DFT results

formula, space group, case, functional, remark, result, measured
ilmenite-type MgSnO3, R-3, -, DFT-HSE06, -, BTE-calculated κ_latt in the direction of easiest heat flow at 300 K (DFT-HSE06) 13.24 W/(m·K), -
AsHgInSe, "R3m, #160", temperature: 300, DFT-HSE06, -, "BTE-calculated κ_latt in the direction of easiest heat flow at 300 K (DFT-HSE06) 2.47 W/(m·K); average isotopically pure lattice thermal conductivity at 300 K (BTE, HSE06) 2.21 W/(m·K); relative contribution of four-phonon processes to the scattering of heat-carrying modes at 300 K, from the Boltzmann transport equation with HSE06 31.0 %; MFP below which phonons contribute 50% of κ_lat at 300 K (HSE06, BTE) 18.3 nm; κ_ph(300 K) along a from HSE06 Boltzmann transport calculations 2.47 W/(m·K); BTE-calculated LTC along the b axis at 300 K using HSE06 2.47 W/(m·K)", -
AlPSeZn, "R3m, #160", -, DFT-HSE06, -, BTE-calculated κ_latt in the direction of easiest heat flow at 300 K (DFT-HSE06) 26.61 W/(m·K), -
BCa₃N₃, "P4/mmm, #123", -, DFT-HSE06, -, BTE-calculated κ_latt in the direction of easiest heat flow at 300 K (DFT-HSE06) 11.88 W/(m·K), -
P₂Ru₂Th, "Pnma, #62", temperature: 300, DFT-HSE06, -, "BTE-calculated κ_latt in the direction of easiest heat flow at 300 K (DFT-HSE06) 13.50 W/(m·K); average isotopically pure lattice thermal conductivity at 300 K (BTE, HSE06) 11.20 W/(m·K); relative contribution of four-phonon processes to the scattering of heat-carrying modes at 300 K, from the Boltzmann transport equation with HSE06 1.6 %; MFP below which phonons contribute 50% of κ_lat at 300 K (HSE06, BTE) 100.0 nm; κ_ph(300 K) along a from HSE06 Boltzmann transport calculations 10.57 W/(m·K); BTE-calculated LTC along the b axis at 300 K using HSE06 13.50 W/(m·K)", -
Ca₄O₉Sb₂, "P3̄c1, #165", -, DFT-HSE06, -, BTE-calculated κ_latt in the direction of easiest heat flow at 300 K (DFT-HSE06) 5.13 W/(m·K), -
N₃Sc₂Y, "P3̄m1, #164", -, DFT-HSE06, -, BTE-calculated κ_latt in the direction of easiest heat flow at 300 K (DFT-HSE06) 16.77 W/(m·K), -
AlCdGd₃S₇, "P6₃, #173", temperature: 300, DFT-HSE06, without scattering by spins, "BTE-calculated κ_latt in the direction of easiest heat flow at 300 K (DFT-HSE06) 1.79 W/(m·K); average isotopically pure lattice thermal conductivity at 300 K (BTE, HSE06) 1.42 W/(m·K); κ_ph(300 K) along a from HSE06 Boltzmann transport calculations 1.22 W/(m·K); BTE-calculated LTC along the b axis at 300 K using HSE06 1.22 W/(m·K); HSE06 κ_ph(300 K) along the crystallographic c axis from the Peierls–Boltzmann equation 1.79 W/(m·K)", -
CuIn2PS2, I-4m2, temperature: 300, DFT-HSE06, -, "BTE-calculated κ_latt in the direction of easiest heat flow at 300 K (DFT-HSE06) 8.83 W/(m·K); average isotopically pure lattice thermal conductivity at 300 K (BTE, HSE06) 8.33 W/(m·K); relative contribution of four-phonon processes to the scattering of heat-carrying modes at 300 K, from the Boltzmann transport equation with HSE06 21.1 %; MFP below which phonons contribute 50% of κ_lat at 300 K (HSE06, BTE) 213.8 nm; κ_ph(300 K) along a from HSE06 Boltzmann transport calculations 8.83 W/(m·K); BTE-calculated LTC along the b axis at 300 K using HSE06 8.83 W/(m·K)", -
AlI₃O₉, "P6₃, #173", -, DFT-HSE06, -, BTE-calculated κ_latt in the direction of easiest heat flow at 300 K (DFT-HSE06) 1.90 W/(m·K), -
MgNi4O8, R-3m, temperature: 300, DFT-HSE06, "without scattering by spins, k-mesh untested", "BTE-calculated κ_latt in the direction of easiest heat flow at 300 K (DFT-HSE06) 41.88 W/(m·K); average isotopically pure lattice thermal conductivity at 300 K (BTE, HSE06) 31.86 W/(m·K); κ_ph(300 K) along a from HSE06 Boltzmann transport calculations 41.88 W/(m·K); BTE-calculated LTC along the b axis at 300 K using HSE06 41.88 W/(m·K); HSE06 κ_ph(300 K) along the crystallographic c axis from the Peierls–Boltzmann equation 8.44 W/(m·K)", -
CaNiAs2O7, P-1, temperature: 300, DFT-HSE06, without scattering by spins, "BTE-calculated κ_latt in the direction of easiest heat flow at 300 K (DFT-HSE06) 2.08 W/(m·K); average isotopically pure lattice thermal conductivity at 300 K (BTE, HSE06) 1.76 W/(m·K); κ_ph(300 K) along a from HSE06 Boltzmann transport calculations 1.93 W/(m·K); BTE-calculated LTC along the b axis at 300 K using HSE06 1.49 W/(m·K); HSE06 κ_ph(300 K) along the crystallographic c axis from the Peierls–Boltzmann equation 1.79 W/(m·K)", -
orthorhombic AgInS₂, -, -, DFT-HSE06, -, BTE-calculated κ_latt in the direction of easiest heat flow at 300 K (DFT-HSE06) 1.64 W/(m·K), -
rutile O₂Sn, "P4₂/mnm, #136", temperature: 300, DFT-HSE06, -, "BTE-calculated κ_latt in the direction of easiest heat flow at 300 K (DFT-HSE06) 61.22 W/(m·K); average isotopically pure lattice thermal conductivity at 300 K (BTE, HSE06) 49.49 W/(m·K); relative contribution of four-phonon processes to the scattering of heat-carrying modes at 300 K, from the Boltzmann transport equation with HSE06 3.4 %; MFP below which phonons contribute 50% of κ_lat at 300 K (HSE06, BTE) 83.7 nm; κ_ph(300 K) along a from HSE06 Boltzmann transport calculations 39.70 W/(m·K); BTE-calculated LTC along the b axis at 300 K using HSE06 39.70 W/(m·K)", "thermal conductivity = 55 W/(m K) (rutile, in the basal plane)"
FHfN, "P2₁/c, #14", -, DFT-HSE06, -, BTE-calculated κ_latt in the direction of easiest heat flow at 300 K (DFT-HSE06) 6.37 W/(m·K), -
wolframite-type ScNbO4, P2/c, -, DFT-HSE06, -, BTE-calculated κ_latt in the direction of easiest heat flow at 300 K (DFT-HSE06) 10.83 W/(m·K), -
Mg4HgS5, R3m, -, DFT-HSE06, -, BTE-calculated κ_latt in the direction of easiest heat flow at 300 K (DFT-HSE06) 10.86 W/(m·K), -
ZnSiAsP, I212121, -, DFT-HSE06, -, BTE-calculated κ_latt in the direction of easiest heat flow at 300 K (DFT-HSE06) 20.10 W/(m·K), -
AlCuHg₂Te₄, "I4̄, #82", temperature: 300, DFT-HSE06, -, "BTE-calculated κ_latt in the direction of easiest heat flow at 300 K (DFT-HSE06) 1.63 W/(m·K); average isotopically pure lattice thermal conductivity at 300 K (BTE, HSE06) 1.55 W/(m·K); relative contribution of four-phonon processes to the scattering of heat-carrying modes at 300 K, from the Boltzmann transport equation with HSE06 24.0 %; MFP below which phonons contribute 50% of κ_lat at 300 K (HSE06, BTE) 132.9 nm; κ_ph(300 K) along a from HSE06 Boltzmann transport calculations 1.51 W/(m·K); BTE-calculated LTC along the b axis at 300 K using HSE06 1.51 W/(m·K)", -
GeO₈Ti₃, "P2/m, #10", temperature: 300, DFT-HSE06, -, "BTE-calculated κ_latt in the direction of easiest heat flow at 300 K (DFT-HSE06) 8.21 W/(m·K); average isotopically pure lattice thermal conductivity at 300 K (BTE, HSE06) 5.62 W/(m·K); relative contribution of four-phonon processes to the scattering of heat-carrying modes at 300 K, from the Boltzmann transport equation with HSE06 16.7 %; MFP below which phonons contribute 50% of κ_lat at 300 K (HSE06, BTE) 6.5 nm; κ_ph(300 K) along a from HSE06 Boltzmann transport calculations 3.99 W/(m·K); BTE-calculated LTC along the b axis at 300 K using HSE06 8.21 W/(m·K)", -
Cd₂K₃O₆Sb, "C2/m, #12", -, DFT-HSE06, -, BTE-calculated κ_latt in the direction of easiest heat flow at 300 K (DFT-HSE06) 3.93 W/(m·K), -
Cu₂O₂Sr, "I4₁/amd, #141", temperature: 300, DFT-HSE06, -, "BTE-calculated κ_latt in the direction of easiest heat flow at 300 K (DFT-HSE06) 2.44 W/(m·K); average isotopically pure lattice thermal conductivity at 300 K (BTE, HSE06) 2.30 W/(m·K); relative contribution of four-phonon processes to the scattering of heat-carrying modes at 300 K, from the Boltzmann transport equation with HSE06 20.7 %; MFP below which phonons contribute 50% of κ_lat at 300 K (HSE06, BTE) 10.1 nm; κ_ph(300 K) along a from HSE06 Boltzmann transport calculations 2.21 W/(m·K); BTE-calculated LTC along the b axis at 300 K using HSE06 2.21 W/(m·K)", -
BiGaO3, Pcca, -, DFT-HSE06, -, BTE-calculated κ_latt in the direction of easiest heat flow at 300 K (DFT-HSE06) 4.26 W/(m·K), -
Li2ZnF4, Imma, temperature: 300, DFT-HSE06, -, "BTE-calculated κ_latt in the direction of easiest heat flow at 300 K (DFT-HSE06) 4.45 W/(m·K); average isotopically pure lattice thermal conductivity at 300 K (BTE, HSE06) 3.66 W/(m·K); relative contribution of four-phonon processes to the scattering of heat-carrying modes at 300 K, from the Boltzmann transport equation with HSE06 11.9 %; MFP below which phonons contribute 50% of κ_lat at 300 K (HSE06, BTE) 14.3 nm; κ_ph(300 K) along a from HSE06 Boltzmann transport calculations 3.13 W/(m·K); BTE-calculated LTC along the b axis at 300 K using HSE06 4.45 W/(m·K)", -